With harmonic transition-state theory on optB88-vdW//rev-vdW-DF2, we obtain for the reaction Mo(CH2CHCH2)Cp(CO)2* → Mo(cyclo[CCHCHCHCH])(CH2CHCH2)(CO)2* + H* on Mo(110) precovered with 1.1 (Cp) per nm² (1.75 nm² cell) (remark: the same calculation in rev-vdW-DF2 missed its lab check on clean surfaces' barriers; may be too fast, as any rise to the separated fragments isn't counted) a log10 of the reaction probability per collision from the gas (300 °C, if the layer doesn't block it) of 0.0. Calculations on the reaction Ru(cymene)(chd)* → Ru(cyclo[CH2CHCHCHCHCH])(cymene)* + H* on Ru(0001) precovered with 10.1 H per nm² (1.59 nm² cell, chd: 1,3-cyclohexadiene, cymene: p-cymene) with harmonic transition-state theory on optB88-vdW//rev-vdW-DF2 (remark: the same calculation in rev-vdW-DF2 missed its lab check on clean surfaces' barriers; the search may have missed a lower arrangement of the layer; any barrier to entering the layer is left out; may be too fast, as any rise to the separated fragments isn't counted) yield a log10 of the reaction probability per collision from the gas (300 °C, if the layer doesn't block it) of 0.0. Calculations on the reaction Rh(cod)(Cp)* → Rh(cyclo[CH2CH2CHCHCH2CHCHCH])(Cp)* + H* on Rh(111) precovered with 5.1 H per nm² (1.57 nm² cell, cod: 1,5-cyclooctadiene) with harmonic transition-state theory on optB88-vdW//rev-vdW-DF2 (remark: the same calculation in rev-vdW-DF2 missed its lab check on clean surfaces' barriers; any barrier to entering the layer is left out; may be too fast, as any rise to the separated fragments isn't counted) yield a log10 of the reaction probability per collision from the gas (300 °C, if the layer doesn't block it) of 0.0.